Computed values

Within r²SCAN, substitutional lithium on the platinum site in L12 Pt<sub>3</sub>Sc (space group Pm-3m) (16.7% Li doping) (remark: doubtful) is found to have a density of states within about 0.4 eV of the Fermi energy of 0.301 states/eV per atom. A neutral palladium monovacancy (site 1 of 2) in TiNi3-type Pd<sub>3</sub>Th (space group P6<sub>3</sub>/mmc) (calculated in a cell of 32 atoms) was studied in r²SCAN, where its density of states within about 0.4 eV of the Fermi energy equals 0.252 states/eV per atom. Within r²SCAN+rVV10, a neutral tungsten monovacancy in Al<sub>5</sub>W (space group P6<sub>3</sub>22) (calculated in a cell of 48 atoms) is found to have a density of states within about 0.4 eV of the Fermi energy of 0.215 states/eV per atom. Within GGA-PBE, Ta3Nb5N8 (space group P3m1) is found to have a density of states within about 0.4 eV of the Fermi energy of 0.101 states/eV per atom. AlCuIn (space group Amm2) was studied in optB88-vdW, where its density of states within about 0.4 eV of the Fermi energy equals 0.352 states/eV per atom. CGeSi<sub>2</sub> (space group P6<sub>3</sub>mc) was studied in PBE+D3, where its density of states within about 0.4 eV of the Fermi energy equals 0.183 states/eV per atom. cupric oxide (CuO) (space group P4<sub>2</sub>/mmc) was studied in GGA-PBEsol, where its density of states within about 0.4 eV of the Fermi energy equals 0.569 states/eV per atom. Within rev-vdW-DF2, Ag<sub>5</sub>CuSn<sub>2</sub> (space group Pm) is found to have a density of states within about 0.4 eV of the Fermi energy of 0.263 states/eV per atom. Within GGA-PBE, TiMoAl4 (space group Amm2) (under -1% of biaxial strain in the (010) plane (on the ordered crystal's own axes)) is found to have a density of states within about 0.4 eV of the Fermi energy of 0.618 states/eV per atom. A neutral Ta vacancy (site 4 of 4) in TaSSe (space group P3m1) (36-atom cell) was studied in PBE+D3(BJ), where its density of states within about 0.4 eV of the Fermi energy equals 0.558 states/eV per atom. Ag2Sb2Te3Se (space group I4/mmm) was studied in DFT-LDA, where its density of states within about 0.4 eV of the Fermi energy equals 0.419 states/eV per atom. Within RPBE, Hf substituting for Ti in D022 TiAl3 (space group I4/mmm) (1 in 9) is found to have a density of states within about 0.4 eV of the Fermi energy of 0.429 states/eV per atom.